Relaxed structures from a DFT study of WO2 adsorbed on Si-terminated tetragonal WSi2(112) precovered with 12.9 O per nm²

They can include metastable forms and reference structures, such as a clean host or a free molecule. Learned potentials proposed many of the starting structures, and made any amorphous part.

A slab (O18Si60W25), relaxed in rev-vdW-DF2 with the first 48 atoms held:
103
Lattice="12.8777 0 0 -3.2607 9.6582 0 0 0 22.5" pbc="T T F"
Si 3.079 3.092 6
Si 9.518 3.092 6
Si -0.154 6.311 6
Si 6.285 6.311 6
Si 3.051 9.531 6
Si 9.49 9.531 6
Si 5.51 2.3 6.67
Si 11.949 2.3 6.67
Si 2.276 5.519 6.67
Si 8.715 5.519 6.67
Si -0.957 8.739 6.67
Si 5.482 8.739 6.67
W 1.479 1.485 7.322
W 7.918 1.485 7.322
W 4.685 4.705 7.322
W 11.124 4.705 7.322
W 1.451 7.924 7.322
W 7.89 7.924 7.322
Si 3.887 0.671 7.973
Si 10.326 0.671 7.973
Si 0.654 3.89 7.973
Si 7.093 3.89 7.973
Si 3.86 7.109 7.973
Si 10.299 7.109 7.973
Si 3.085 3.098 8.643
Si 9.524 3.098 8.643
Si -0.148 6.317 8.643
Si 6.29 6.317 8.643
Si 3.057 9.537 8.643
Si 9.496 9.537 8.643
W 5.493 2.283 9.294
W 11.932 2.283 9.294
W 2.26 5.503 9.294
W 8.699 5.503 9.294
W -0.973 8.722 9.294
W 5.465 8.722 9.294
Si 1.462 1.468 9.946
Si 7.901 1.468 9.946
Si 4.668 4.688 9.946
Si 11.107 4.688 9.946
Si 1.435 7.907 9.946
Si 7.874 7.907 9.946
Si 3.893 0.676 10.616
Si 10.332 0.676 10.616
Si 0.66 3.896 10.616
Si 7.099 3.896 10.616
Si 3.866 7.115 10.616
Si 10.304 7.115 10.616
W 9.521 3.098 11.211
W -0.143 6.307 11.219
W 6.259 6.333 11.196
W 3.074 9.538 11.218
W 9.477 9.505 11.236
W 3.076 3.097 11.354
Si 8.674 5.492 11.944
Si 5.494 2.292 12.003
Si 11.922 2.29 11.964
Si -0.955 8.646 12.021
Si 2.244 5.55 12.085
Si 5.444 8.762 12.064
Si 11.218 4.749 12.498
Si 4.725 4.801 12.535
Si 1.459 1.419 12.598
Si 8.026 1.585 12.553
Si 7.736 7.925 12.569
Si 1.582 7.989 12.572
W 3.879 0.643 13.173
W 10.424 0.698 13.172
W 0.68 3.9 13.212
W 7.074 3.924 13.194
W 10.242 7.042 13.194
W 3.893 7.205 13.217
Si 9.561 9.501 13.8
Si 2.975 2.848 14.072
O 8.158 7.36 14.151
O 8.931 3.693 14.631
O 5.62 0.569 14.699
O 6.622 5.204 14.687
Si 6.38 2.047 14.787
O -0.837 7.085 14.836
Si 9.033 1.95 14.901
O 10.737 2.083 14.985
Si -0.793 3.054 15.013
Si 2.278 5.115 15.029
Si 9.762 5.124 14.953
Si -0.184 5.52 14.957
Si -0.032 8.621 15.029
O 9.416 0.173 15.057
O 3.173 6.516 15.065
W 1.393 1.22 15.187
Si 2.785 8.481 15.174
O 3.429 3.941 15.305
Si 7.419 6.423 15.341
Si 5.297 8.395 15.256
O 11.298 4.6 15.707
O 7.67 1.859 15.847
O 1.317 8.239 15.891
O 1.021 5.447 16.107
O 8.789 5.863 16.098
O 6.394 7.438 16.087
O -1.02 9.477 16.105
O 0.137 2.25 16.161
O 4.012 8.717 16.266

A slab (O18Si60W25), relaxed in rev-vdW-DF2 with the first 48 atoms held:
103
Lattice="12.8777 0 0 -3.2607 9.6582 0 0 0 22.5" pbc="T T F"
Si 3.079 3.092 6
Si 9.518 3.092 6
Si -0.154 6.311 6
Si 6.285 6.311 6
Si 3.051 9.531 6
Si 9.49 9.531 6
Si 5.51 2.3 6.67
Si 11.949 2.3 6.67
Si 2.276 5.519 6.67
Si 8.715 5.519 6.67
Si -0.957 8.739 6.67
Si 5.482 8.739 6.67
W 1.479 1.485 7.322
W 7.918 1.485 7.322
W 4.685 4.705 7.322
W 11.124 4.705 7.322
W 1.451 7.924 7.322
W 7.89 7.924 7.322
Si 3.887 0.671 7.973
Si 10.326 0.671 7.973
Si 0.654 3.89 7.973
Si 7.093 3.89 7.973
Si 3.86 7.109 7.973
Si 10.299 7.109 7.973
Si 3.085 3.098 8.643
Si 9.524 3.098 8.643
Si -0.148 6.317 8.643
Si 6.29 6.317 8.643
Si 3.057 9.537 8.643
Si 9.496 9.537 8.643
W 5.493 2.283 9.294
W 11.932 2.283 9.294
W 2.26 5.503 9.294
W 8.699 5.503 9.294
W -0.973 8.722 9.294
W 5.465 8.722 9.294
Si 1.462 1.468 9.946
Si 7.901 1.468 9.946
Si 4.668 4.688 9.946
Si 11.107 4.688 9.946
Si 1.435 7.907 9.946
Si 7.874 7.907 9.946
Si 3.893 0.676 10.616
Si 10.332 0.676 10.616
Si 0.66 3.896 10.616
Si 7.099 3.896 10.616
Si 3.866 7.115 10.616
Si 10.304 7.115 10.616
W 9.516 3.104 11.201
W -0.141 6.308 11.208
W 6.259 6.333 11.203
W 3.064 9.535 11.21
W 9.479 9.502 11.25
W 3.095 3.084 11.344
Si 8.722 5.502 11.937
Si 5.525 2.29 12.002
Si 11.891 2.341 11.981
Si -0.939 8.656 12.001
Si 2.221 5.511 12.112
Si 5.411 8.764 12.117
Si 8.06 1.567 12.544
Si 4.738 4.772 12.51
Si 1.459 1.429 12.582
Si 11.23 4.772 12.566
Si 7.731 7.932 12.566
Si 1.59 7.98 12.561
W 10.408 0.738 13.137
W 3.91 0.638 13.159
W 0.666 3.859 13.223
W 7.126 3.925 13.18
W 10.284 7.084 13.185
W 3.878 7.17 13.248
Si 9.541 9.543 13.798
Si 2.965 2.841 14.041
O 8.164 7.369 14.137
O 9.07 3.779 14.581
O 6.63 5.21 14.642
O 5.702 0.671 14.704
O -0.67 7.052 14.687
Si 6.613 2.078 14.765
Si 11.935 2.327 14.854
Si 2.291 5.062 15.05
O 3.283 6.396 15.004
Si 0.086 8.537 14.994
O 9.588 0.156 15.065
Si 9.364 2.055 15.054
Si 9.832 5.213 15.073
Si -0.239 5.395 15.088
Si 2.877 8.656 15.137
W 1.576 1.06 15.162
O 3.442 3.867 15.305
Si 7.411 6.423 15.322
Si 5.374 8.469 15.276
O 7.867 1.878 15.808
O 1.46 8.238 15.848
O -1.637 5.026 15.909
O 10.697 2.383 15.989
O 0.276 1.97 16.072
O 1.072 5.403 16.134
O 8.741 5.915 16.125
O 6.361 7.403 16.072
O -0.889 9.326 16.126
O 4.082 8.809 16.258

A slab (O18Si60W25), relaxed in rev-vdW-DF2 with the first 48 atoms held:
103
Lattice="12.8777 0 0 -3.2607 9.6582 0 0 0 22.5" pbc="T T F"
Si 3.079 3.092 6
Si 9.518 3.092 6
Si -0.154 6.311 6
Si 6.285 6.311 6
Si 3.051 9.531 6
Si 9.49 9.531 6
Si 5.51 2.3 6.67
Si 11.949 2.3 6.67
Si 2.276 5.519 6.67
Si 8.715 5.519 6.67
Si -0.957 8.739 6.67
Si 5.482 8.739 6.67
W 1.479 1.485 7.322
W 7.918 1.485 7.322
W 4.685 4.705 7.322
W 11.124 4.705 7.322
W 1.451 7.924 7.322
W 7.89 7.924 7.322
Si 3.887 0.671 7.973
Si 10.326 0.671 7.973
Si 0.654 3.89 7.973
Si 7.093 3.89 7.973
Si 3.86 7.109 7.973
Si 10.299 7.109 7.973
Si 3.085 3.098 8.643
Si 9.524 3.098 8.643
Si -0.148 6.317 8.643
Si 6.29 6.317 8.643
Si 3.057 9.537 8.643
Si 9.496 9.537 8.643
W 5.493 2.283 9.294
W 11.932 2.283 9.294
W 2.26 5.503 9.294
W 8.699 5.503 9.294
W -0.973 8.722 9.294
W 5.465 8.722 9.294
Si 1.462 1.468 9.946
Si 7.901 1.468 9.946
Si 4.668 4.688 9.946
Si 11.107 4.688 9.946
Si 1.435 7.907 9.946
Si 7.874 7.907 9.946
Si 3.893 0.676 10.616
Si 10.332 0.676 10.616
Si 0.66 3.896 10.616
Si 7.099 3.896 10.616
Si 3.866 7.115 10.616
Si 10.304 7.115 10.616
W 9.523 3.097 11.194
W -0.151 6.327 11.214
W 6.265 6.316 11.207
W 3.073 9.539 11.208
W 3.061 3.088 11.255
W 9.476 9.51 11.258
Si 8.7 5.513 11.95
Si 11.944 2.273 11.982
Si -0.96 8.73 12.004
Si 5.457 2.326 12.069
Si 2.252 5.485 12.087
Si 5.487 8.744 12.057
Si 8.015 1.61 12.543
Si 11.196 4.746 12.479
Si 4.693 4.775 12.5
Si 1.586 7.978 12.537
Si 1.54 1.549 12.751
Si 7.806 7.832 12.794
W 3.926 0.653 13.186
W 10.423 0.686 13.179
W 7.072 3.938 13.191
W 0.591 3.95 13.199
W 10.319 7.081 13.155
W 3.91 7.172 13.187
Si 9.517 9.465 13.813
O 5.811 0.457 14.505
O 8.872 3.781 14.63
O 6.681 5.317 14.558
O -0.88 7.139 14.785
Si 8.942 2.036 14.864
O 10.657 2.142 14.918
Si 9.723 5.216 14.874
Si -0.266 5.559 14.945
O 9.317 0.271 15.016
Si 6.241 2.046 15.009
Si -0.855 3.085 14.992
Si 2.156 5.096 14.96
O 3.079 6.531 14.968
Si 7.458 6.649 15.048
Si -0.057 8.666 15.023
Si 3.578 2.462 15.077
Si 2.771 8.471 15.15
Si 5.255 8.474 15.197
W 1.335 1.234 15.312
O 3.319 4.057 15.436
O 11.216 4.665 15.686
O 7.651 1.954 15.898
O 8.785 6.121 15.918
O 6.449 7.576 15.928
O 1.299 8.29 15.876
O 4.962 2.33 16.012
O 0.945 5.521 16.075
O -1.092 9.44 16.142
O 0.015 2.258 16.183
O 3.992 8.69 16.252

A slab (O18Si60W25), relaxed in rev-vdW-DF2 with the first 48 atoms held:
103
Lattice="12.8777 0 0 -3.2607 9.6582 0 0 0 22.5" pbc="T T F"
Si 3.079 3.092 6
Si 9.518 3.092 6
Si -0.154 6.311 6
Si 6.285 6.311 6
Si 3.051 9.531 6
Si 9.49 9.531 6
Si 5.51 2.3 6.67
Si 11.949 2.3 6.67
Si 2.276 5.519 6.67
Si 8.715 5.519 6.67
Si -0.957 8.739 6.67
Si 5.482 8.739 6.67
W 1.479 1.485 7.322
W 7.918 1.485 7.322
W 4.685 4.705 7.322
W 11.124 4.705 7.322
W 1.451 7.924 7.322
W 7.89 7.924 7.322
Si 3.887 0.671 7.973
Si 10.326 0.671 7.973
Si 0.654 3.89 7.973
Si 7.093 3.89 7.973
Si 3.86 7.109 7.973
Si 10.299 7.109 7.973
Si 3.085 3.098 8.643
Si 9.524 3.098 8.643
Si -0.148 6.317 8.643
Si 6.29 6.317 8.643
Si 3.057 9.537 8.643
Si 9.496 9.537 8.643
W 5.493 2.283 9.294
W 11.932 2.283 9.294
W 2.26 5.503 9.294
W 8.699 5.503 9.294
W -0.973 8.722 9.294
W 5.465 8.722 9.294
Si 1.462 1.468 9.946
Si 7.901 1.468 9.946
Si 4.668 4.688 9.946
Si 11.107 4.688 9.946
Si 1.435 7.907 9.946
Si 7.874 7.907 9.946
Si 3.893 0.676 10.616
Si 10.332 0.676 10.616
Si 0.66 3.896 10.616
Si 7.099 3.896 10.616
Si 3.866 7.115 10.616
Si 10.304 7.115 10.616
W 9.525 3.103 11.195
W -0.148 6.322 11.209
W 6.256 6.335 11.218
W 3.073 9.535 11.217
W 3.077 3.085 11.262
W 9.481 9.51 11.251
Si 8.705 5.503 11.917
Si 11.929 2.269 11.972
Si 2.232 5.496 12.04
Si -0.957 8.681 12.035
Si 5.487 2.303 12.058
Si 5.419 8.763 12.094
Si 4.728 4.71 12.491
Si 11.208 4.762 12.493
Si 8.022 1.614 12.554
Si 7.73 7.946 12.584
Si 1.595 7.982 12.58
Si 1.552 1.541 12.707
W 3.907 0.662 13.186
W 10.409 0.705 13.181
W 0.598 3.911 13.151
W 7.109 3.921 13.19
W 10.263 7.059 13.197
W 3.868 7.13 13.266
Si 9.61 9.55 13.777
O 8.175 7.358 14.149
O 5.746 0.623 14.579
O 8.955 3.723 14.606
O 6.655 5.178 14.698
O 3.437 6.01 14.839
Si 8.982 1.978 14.903
Si 3.543 2.693 14.86
Si 2.319 4.761 14.858
Si -0.095 5.514 14.941
O -0.77 7.08 14.854
O 10.704 2.078 14.985
Si 6.267 2.215 14.99
Si -0.814 3.048 14.987
Si 9.807 5.137 14.966
Si 0.007 8.627 15.034
O 9.363 0.182 15.054
Si 2.81 8.68 15.101
W 1.46 1.23 15.286
Si 7.443 6.414 15.34
Si 5.295 8.377 15.26
O -1.544 4.6 15.71
O 4.932 2.718 15.836
O 7.655 1.959 15.903
O 1.394 8.28 15.861
O 1.179 5.383 16
O 0.125 2.251 16.143
O 8.818 5.873 16.1
O 6.403 7.426 16.074
O -0.994 9.445 16.153
O 4.005 8.718 16.251

A slab (O18Si60W25), relaxed in rev-vdW-DF2 with the first 48 atoms held:
103
Lattice="12.8777 0 0 -3.2607 9.6582 0 0 0 22.5" pbc="T T F"
Si 3.079 3.092 6
Si 9.518 3.092 6
Si -0.154 6.311 6
Si 6.285 6.311 6
Si 3.051 9.531 6
Si 9.49 9.531 6
Si 5.51 2.3 6.67
Si 11.949 2.3 6.67
Si 2.276 5.519 6.67
Si 8.715 5.519 6.67
Si -0.957 8.739 6.67
Si 5.482 8.739 6.67
W 1.479 1.485 7.322
W 7.918 1.485 7.322
W 4.685 4.705 7.322
W 11.124 4.705 7.322
W 1.451 7.924 7.322
W 7.89 7.924 7.322
Si 3.887 0.671 7.973
Si 10.326 0.671 7.973
Si 0.654 3.89 7.973
Si 7.093 3.89 7.973
Si 3.86 7.109 7.973
Si 10.299 7.109 7.973
Si 3.085 3.098 8.643
Si 9.524 3.098 8.643
Si -0.148 6.317 8.643
Si 6.29 6.317 8.643
Si 3.057 9.537 8.643
Si 9.496 9.537 8.643
W 5.493 2.283 9.294
W 11.932 2.283 9.294
W 2.26 5.503 9.294
W 8.699 5.503 9.294
W -0.973 8.722 9.294
W 5.465 8.722 9.294
Si 1.462 1.468 9.946
Si 7.901 1.468 9.946
Si 4.668 4.688 9.946
Si 11.107 4.688 9.946
Si 1.435 7.907 9.946
Si 7.874 7.907 9.946
Si 3.893 0.676 10.616
Si 10.332 0.676 10.616
Si 0.66 3.896 10.616
Si 7.099 3.896 10.616
Si 3.866 7.115 10.616
Si 10.304 7.115 10.616
W 3.079 3.096 11.208
W -0.163 6.303 11.186
W 6.292 6.335 11.238
W 3.046 9.545 11.216
W 9.5 9.534 11.248
W 9.54 3.079 11.453
Si 12.02 2.236 11.968
Si 8.721 5.518 11.985
Si -0.964 8.708 12.01
Si 5.401 8.704 11.974
Si 5.432 2.332 12.073
Si 2.209 5.487 12.06
Si 7.873 1.471 12.524
Si 4.67 4.782 12.496
Si 1.507 7.956 12.496
Si 1.604 1.503 12.575
Si 11.258 4.763 12.612
Si 7.98 8.002 12.63
W 10.246 0.554 13.123
W 10.32 7.11 13.15
W 3.982 0.605 13.188
W 0.687 3.865 13.232
W 7.025 4.009 13.198
W 3.798 7.086 13.171
Si 6.665 6.322 13.831
Si 9.616 2.875 14.023
O 8.505 1.532 14.239
O -0.769 7.035 14.516
Si -2.921 9.339 14.474
O 5.353 7.048 14.639
Si -0.274 2.06 14.713
Si 5.488 8.778 14.752
O 3.454 1.987 14.947
Si 5.15 2.094 14.942
O 10.887 2.114 14.898
O 6.059 3.414 14.888
O 8.833 4.097 14.858
O 2.941 6.468 14.851
Si -0.201 8.597 14.912
O 3.824 8.917 14.948
Si -0.431 5.416 15.041
Si 9.697 5.558 15.085
Si 2.044 2.877 15.246
Si 2.241 9.411 15.217
Si 1.995 5.263 15.287
W 8.101 7.854 15.268
O -1.583 9.25 15.543
O 11.054 5.045 15.861
O 1.108 8.444 15.955
O 6.608 8.772 16.019
O 0.768 2.156 16.062
O 2.763 4.076 16.142
O 5.687 1.119 16.158
O 0.703 5.711 16.203
O 8.829 6.443 16.244

A slab (O16Si60W24), relaxed in rev-vdW-DF2 with the first 48 atoms held:
100
Lattice="12.8777 0 0 -3.2607 9.6582 0 0 0 22.5" pbc="T T F"
Si 3.079 3.092 6
Si 9.518 3.092 6
Si -0.154 6.311 6
Si 6.285 6.311 6
Si 3.051 9.531 6
Si 9.49 9.531 6
Si 5.51 2.3 6.67
Si 11.949 2.3 6.67
Si 2.276 5.519 6.67
Si 8.715 5.519 6.67
Si -0.957 8.739 6.67
Si 5.482 8.739 6.67
W 1.479 1.485 7.322
W 7.918 1.485 7.322
W 4.685 4.705 7.322
W 11.124 4.705 7.322
W 1.451 7.924 7.322
W 7.89 7.924 7.322
Si 3.887 0.671 7.973
Si 10.326 0.671 7.973
Si 0.654 3.89 7.973
Si 7.093 3.89 7.973
Si 3.86 7.109 7.973
Si 10.299 7.109 7.973
Si 3.085 3.098 8.643
Si 9.524 3.098 8.643
Si -0.148 6.317 8.643
Si 6.29 6.317 8.643
Si 3.057 9.537 8.643
Si 9.496 9.537 8.643
W 5.493 2.283 9.294
W 11.932 2.283 9.294
W 2.26 5.503 9.294
W 8.699 5.503 9.294
W -0.973 8.722 9.294
W 5.465 8.722 9.294
Si 1.462 1.468 9.946
Si 7.901 1.468 9.946
Si 4.668 4.688 9.946
Si 11.107 4.688 9.946
Si 1.435 7.907 9.946
Si 7.874 7.907 9.946
Si 3.893 0.676 10.616
Si 10.332 0.676 10.616
Si 0.66 3.896 10.616
Si 7.099 3.896 10.616
Si 3.866 7.115 10.616
Si 10.304 7.115 10.616
W 9.527 3.097 11.219
W -0.145 6.297 11.225
W 6.256 6.34 11.212
W 3.058 9.54 11.23
W 3.073 3.084 11.303
W 9.475 9.508 11.26
Si 8.672 5.502 11.948
Si 5.488 2.294 12
Si 11.92 2.277 11.954
Si -0.964 8.652 12.006
Si 2.25 5.523 12.054
Si 5.42 8.759 12.07
Si 11.2 4.748 12.496
Si 4.725 4.762 12.512
Si 1.48 1.447 12.603
Si 8.02 1.589 12.559
Si 1.593 7.95 12.566
Si 7.742 7.96 12.585
W 3.885 0.659 13.181
W 10.391 0.714 13.173
W 0.707 3.902 13.232
W 7.078 3.933 13.196
W 10.264 7.039 13.191
W 3.877 7.172 13.263
Si 9.636 9.518 13.823
Si 2.902 2.731 14.113
O 8.203 7.418 14.173
O 8.986 3.693 14.636
O 5.644 0.648 14.714
O 6.672 5.244 14.671
Si 6.419 2.128 14.821
Si -0.917 3.123 14.779
Si 0.111 8.523 14.794
Si 9.073 1.943 14.934
Si 9.772 5.152 14.947
O -0.782 7.068 14.862
O 9.424 0.143 15.049
Si -0.12 5.502 15.012
O 3.34 6.219 14.985
Si 2.312 4.953 15.106
Si 2.828 8.644 15.136
O 10.785 2.06 15.191
Si 7.454 6.455 15.349
Si 5.31 8.358 15.267
O 3.255 3.631 15.508
O 11.306 4.628 15.682
O 1.367 8.235 15.835
O 7.705 1.874 15.873
O 8.815 5.884 16.108
O 6.419 7.438 16.121
O 1.075 5.43 16.158
O 4.025 8.726 16.274
